Computed values

Task: estimate the PBE0 result for Lu3CuSiSe7 in P63 (keeping the La3CuSiSe7 lattice).
Answer: calculated lowest direct bandgap 3.543 eV

Task: estimate the DFT-PBEsol result for Cs2Sn2STe2 in C2/m.
Answer: volume per atom 40 Å^3/atom